{"compound": "bare W(110) slab", "system": "Mo atom (in Cl2MoO; bonded to O and 2 Cl, and to 2 W of the surface) of the adsorbed product of the step MoO2Cl2 → MoOCl2* + O*, coverage 0.88 per nm²", "method": "PBEsol ΔSCF on r2SCAN+rVV10 geometries", "remark": "not checked against measurements; the product may have lower forms; less sure for a transition metal in a compound", "binding-energy shift ΔEB of the Mo 3d5/2 level from that of Mo bound to 2 O and 2 Cl in gaseous MoO2Cl2 after addition of the adsorbate-free surface's work function φ [eV]": -6.31}
{"compound": "B3 AlSb", "system": "substitutional tellurium on the antimony site", "method": "r2SCAN+rVV10", "net atomic charge of Te from Bader analysis, defect charge state +1 [e]": -1.43, "net atomic charge of Te from Bader analysis, defect charge state -1 [e]": -1.37}
{"compound": "the gas-phase dissociative ionization e⁻ + GaH3(PMe3) → GaH2(PMe3) + H⁺ + 2 e⁻", "method": "CCSD(T)//ωB97X-D3(BJ)", "remark": "not checked against measurements", "0 K thermochemical limit for the reaction [eV]": 17.06}
{"compound": "an isolated pair of neutral Ti and Cr atoms", "system": "lowest electronic state found", "method": "scalar-relativistic r2SCAN", "E(next) − E(lowest) for the electron configurations found at R = 1.2 Å [eV]": 0.47, "E(next) − E(lowest) for the electron configurations found at R = 1.3 Å [eV]": 0.15, "E(next) − E(lowest) for the electron configurations found at R = 1.4 Å [eV]": 0.65, "E(next) − E(lowest) for the electron configurations found at R = 1.5 Å [eV]": 0.18, "E(next) − E(lowest) for the electron configurations found at R = 1.6 Å [eV]": 0.05, "E(next) − E(lowest) for the electron configurations found at R = 1.8 Å [eV]": 0.17}
{"compound": "Ca+Zr co-substituted rocksalt AlN (cation-site fractions: 12.5% Ca, 12.5% Zr)", "system": "stress-free, one quasi-random Al36Ca6Zr6N48 cell", "method": "PBEsol", "remark": "the same calculation in r2SCAN+rVV10 missed its lab check", "E − Ewz [meV per formula unit]": 163.9}
{"compound": "uncovered Mo(110) vs. NH2/NH-terminated amorphous Si3N4 (4.3 and 4.3 per nm² respectively)", "system": "initial uptake of Mo(C6H6)2 after the inhibitor aniline (100 Pa; a full layer wherever it stays), precursor at 10 Pa", "method": "transition-state theory on rev-vdW-DF2//r2SCAN+rVV10 (no better than guessing on published processes)", "remark": "this method missed its lab check on sticking probabilities; first steps on ideal surfaces, not a film's selectivity; one patch of a glass that a learned potential made; the limits are for a further step that takes 1 s or no time; the slab has a lower form; this approach missed its lab check on selectivity; uptake on Mo(110) is rough; uptake on Si3N4 may be too low", "lower bound on the uptake rate on Mo(110) relative to that on Si3N4 at 150 °C, as log10": -1.9, "lower bound on the uptake rate on Mo(110) relative to that on Si3N4 at 250 °C, as log10": -1.5, "lower bound on the uptake rate on Mo(110) relative to that on Si3N4 at 350 °C, as log10": -1.2, "upper limit of log10(R_Mo(110)/R_Si3N4) for uptake at 150 °C": 1.7, "upper limit of log10(R_Mo(110)/R_Si3N4) for uptake at 250 °C": 1.3, "upper limit of log10(R_Mo(110)/R_Si3N4) for uptake at 350 °C": 1.0}
{"compound": "aqueous cleavage of the Si-C bond of Si(CH2SiH3)(OH)2-CH2SiH3 (a cluster model of SiC or SiCO) by water (helped by H2PO4⁻)", "system": "3 further explicit waters, etchant at 1 mol/L, dissociative path", "method": "r2SCAN-D4/SMD//B3LYP-D4", "remark": "this method missed its lab check; the change with temperature is unreliable", "common logarithm of the transition-state theory (TST) rate per bond per second in 1 molar etchant at 80 °C": -8.6, "common logarithm of the transition-state theory (TST) rate per bond per second in 1 molar etchant at 160 °C": -6.5}
{"compound": "initially bare a-InGaZnO4 after replacement of 6.0 O/nm² with Br (2 Br per O replaced)", "system": "1.16 nm² cell", "method": "r2SCAN+rVV10", "remark": "a rebuilt layer, which a real surface needn't reach; one patch of a glass that a learned potential made", "mean net atomic charge (Bader) of added Br with 1 Ga neighbors [e]": -0.50, "mean Br-Ga bond length for added Br bonded to 1 Ga [Å]": 2.265}
{"compound": "wurtzite Al0.67Sc0.33N with compensating vacancies on 2.08% of the cation sites and compensating vacancies on 2.08% of the N sites", "system": "stress-free, one quasi-random Al31Sc16N47 cell", "method": "HSE06", "remark": "the same calculation in r2SCAN+rVV10 missed its lab check", "ion-clamped dielectric constant perpendicular to c": 4.74, "electronic dielectric constant along [0001]": 5.00}
{"compound": "gas-phase dissociative ionization e⁻ + SbH2(NHMe) → SbH2 + NHMe⁺ (rearranged) + 2 e⁻", "method": "B2GP-PLYP-D3(BJ)//ωB97X-D3(BJ)", "remark": "not checked against measurements", "0 K thermochemical limit for the reaction [eV]": 8.25}
{"compound": "(Mg, Ta)-codoped w-AlN with Mg on 25% and Ta on 12.5% of cation sites", "system": "(0001) film at +1% biaxial strain, one quasi-random Al30Mg12Ta6N48 cell, single domain", "method": "PBEsol", "remark": "not checked against measurements", "piezoelectric modulus e33 [C/m²]": 2.53, "piezoelectric modulus e31 [C/m²]": -0.55, "piezoelectric modulus e15 [C/m²]": -0.22, "substrate-clamped piezoelectric coefficient (e31,f) [C/m²]": -2.10}
{"compound": "formation of SiH3(CH2CH3) and Si(OH)4 from H2O and Si(OH)3(CH2CH2SiH3) in aqueous solution", "system": "undissociated molecules at 1 mol/L in pure water, no explicit solvent", "method": "LC-ωPBE-D3(BJ)/SMD//B3LYP-D4", "remark": "checked against only a few measurements", "reaction Gibbs energy ΔrG at 25 °C [kJ mol⁻¹]": -102.7}
{"compound": "gas-phase dissociation GaMe2(NEt2) → GaMe(NEt2) + CH3", "method": "PBE0-D3(BJ)//ωB97X-D3(BJ)", "remark": "not checked against measurements", "bond dissociation energy D_0 [eV]": 3.18}
{"compound": "gaseous HfCl3Br", "system": "name: bromotrichlorohafnium", "method": "ωB97X-D3(BJ)", "Hirshfeld charge on Hf [e]": 0.62, "partial charge per Cl atom (Hirshfeld) [e]": -0.16, "Hirshfeld charge on Br [e]": -0.14}
{"compound": "wurtzite AlN with Li on 2.08% of the cation sites and Si on 4.17% of the cation sites", "system": "stress-free, one quasi-random Al45Si2LiN48 cell", "method": "LDA", "remark": "not checked against measurements", "unit-cell dimension a [Å]": 3.084, "c [Å]": 4.936}
{"compound": "the reaction HMe-amd* → Me-amd* + H* on Ni/Si-terminated NiSi(111)", "system": "HMe-amd: N,N'-dimethylacetamidine, Me-amd: N,N'-dimethylacetamidinate", "method": "optB88-vdW//rev-vdW-DF2", "remark": "not checked against measurements", "energy of reaction with all species adsorbed separately [eV]": -0.37}
{"compound": "ML CuInP2S6 (CuInP2S6 prototype)", "system": "at -4% biaxial strain, uniform polarization reversal at fixed lattice", "method": "r2SCAN", "remark": "not checked against measurements", "switching barrier [meV per 10-atom cell]": 148.00}
{"compound": "α-cristobalite SiO2(101) with 4.9 single silanols per nm²", "system": "C atom (in C4H11O2Si; bonded to 3 H and O) of the adsorbed product of the step O-Si(nPr)(OMe)2* + H2O → O-Si(nPr)(OH)(OMe)* + MeOH (earlier: Si(nPr)(OMe)3 binds at O-H and loses OMe as MeOH), coverage 0.61 per nm²", "method": "r2SCAN ΔSCF on r2SCAN+rVV10 geometries", "remark": "its lab check passed, but had no case like this; the product may have lower forms", "C 1s XPS binding energy referred to the vacuum level of the surface before adsorption and calibrated to a single measured peak [eV]": 292.08}
{"compound": "gaseous TiCp(NH2)2", "system": "name: diamido(cyclopentadienyl)titanium", "method": "ωB97M-V without VV10//ωB97X-D3(BJ)", "permanent dipole moment [D]": 0.44}
{"compound": "a-HfO2 slab with 6.7 surface OH per nm²", "system": "reaction Ru(tmm)(CO)3 → Ru(tmm)(CO)2* + CO (Ru(tmm)(CO)3 = tricarbonyl(trimethylenemethane)ruthenium) at a full inhibitor layer of acetic acid (bound by AcOH + OH* → C2H3O2* + H2O; 6.7 per nm²), less one molecule per cell,, 1.19 nm² cell, gas at 10 Pa", "method": "transition-state theory on optB88-vdW//r2SCAN+rVV10", "remark": "not checked against measurements; a surface atom is drawn up, over an unknown barrier; from a constrained structure, not a true saddle; one patch of a glass that a learned potential made; the final products' energy is unknown; with estimated vibrations", "log10 of net reaction events per site per second at 150 °C, disregarding competing reactions": -47.9, "log10 of net reaction events per site per second at 250 °C, disregarding competing reactions": -38.8, "log10 of net reaction events per site per second at 350 °C, disregarding competing reactions": -32.7}
{"compound": "the gas-phase reaction [CH3][N]1[SiH]2[N]([CH3])[C]12[CH3] → [CH3][N]1[Si]2[N]([CH3])[C]12[CH3] + H", "method": "a collision-limit estimate on r2SCAN-D4//PBE0-D3(BJ) with Lindemann falloff", "remark": "not checked against measurements", "log10 of an upper bound on the rate constant in s⁻¹ at 300 °C, in 100 Pa of N2": -9.7}
{"compound": "gas-phase dissociation PH(tBu) → P(tBu) + H", "method": "CCSD(T)//ωB97X-D3(BJ)", "remark": "not checked against measurements", "bond dissociation energy D_0 [eV]": 3.21}
{"compound": "an intermediate of the gas-phase ligand exchange Ti(CH3)Cl3 + AlH3 → TiH(CH3)Cl2 + AlH2Cl", "system": "singlet, with both the old and the new bonds", "method": "PBE0-D3(BJ)//ωB97X-D3(BJ)", "remark": "not checked against measurements", "enthalpy at 298 K with respect to the infinitely separated reactants [kJ mol⁻¹]": -88.7}
{"compound": "amorphous In-Ga oxide (In:Ga = 2:1)", "system": "In atom (bonded to 6 O at 2.13 to 2.44 Å), defect-free, quenched sample 1", "method": "HSE06 on r2SCAN geometries", "remark": "such values missed their lab check, which had only other elements; a learned potential made the glass", "¹¹⁵In quadrupolar coupling constant C_Q [MHz]": 200}
{"compound": "atomic Cl adsorbed on bare CoSi2(111), ending in a Si-Co-Si trilayer", "system": "coverage 0.91 per nm²", "method": "vdW-DF2", "remark": "not checked against measurements", "ΔE_ads (negative means binding) [eV]": -2.92, "E(adsorbate/surface) − E(surface) − ½E(Cl2) [eV]": -1.78}
{"compound": "the reaction ScBr2* → ScBr* + Br* on Al/Sc-terminated Al3Sc(111)", "method": "r2SCAN+rVV10//rev-vdW-DF2", "remark": "this method puts whole depositions too far uphill", "energy of reaction with all species adsorbed separately [eV]": 0.90}
{"compound": "SF6 adsorbed on bare NiAl(110)", "system": "coverage 1.08 per nm², reacted: split into SF3 (on Ni) and 3 × F (on Al), 3 S-F bonds opened", "method": "rev-vdW-DF2", "remark": "the same calculation in r2SCAN+rVV10 missed its lab check; other products may be lower", "ΔE_ads, reactive, from the gas phase (exothermic < 0) [eV]": -4.49}
{"compound": "gaseous SCl3⁻", "system": "singlet, anion of: sulfur trichloride", "method": "ωB97X-D3(BJ)", "harmonic frequency 1 of 6 (lowest to highest) [cm⁻¹]": 143, "harmonic frequency 2 of 6 (lowest to highest) [cm⁻¹]": 173, "harmonic frequency 3 of 6 (lowest to highest) [cm⁻¹]": 184, "harmonic frequency 4 of 6 (lowest to highest) [cm⁻¹]": 231, "harmonic frequency 5 of 6 (lowest to highest) [cm⁻¹]": 259, "harmonic frequency 6 of 6 (lowest to highest) [cm⁻¹]": 533}
{"compound": "uncovered amorphous Al2O3 surface", "system": "ligand transfer O* + SiF4 → O-SiF3* + F*, which hands F to a top Al atom (originally bonded to 3 O), 1.11 nm² cell", "method": "r2SCAN+rVV10", "remark": "one patch of a glass that a learned potential made; the saddle may be that of another motion", "zero-point correction to the activation barrier from the adsorbed state [eV]": -0.01, "ZPVE correction to the saddle-point energy relative to isolated reactants [eV]": 0.03}
{"compound": "Ta(HBr)NBr on N-terminated ε-TaN(10-11)", "method": "RPBE//rev-vdW-DF2", "remark": "the same calculation in rev-vdW-DF2 missed its lab check; some starts fell apart, so it may be short-lived", "reaction energy to form it from solid tantalum and gaseous HBr, NH3 and H2 [eV]": -2.40}
{"compound": "oxygen vacancy (V_O) close to the interface between amorphous SiO2 and amorphous InGaZnO4 (model 2)", "system": "5.7 Å into the amorphous SiO2 from interface 1, at a site bonded to 2 Si", "method": "HSE06", "remark": "one site in one model", "net spin moment of the cell at charge +2 [μ_B]": 0.00, "closest Si–Si distance across the vacancy at charge +2 [Å]": 4.50}
{"compound": "hexagonal Sc", "space_group": "#194", "system": "four-layer ABC-stacked (cubic) inclusion on (0001), both faces together", "method": "PBEsol on r2SCAN geometries", "remark": "not checked against measurements", "planar fault energy [mJ/m²]": 353}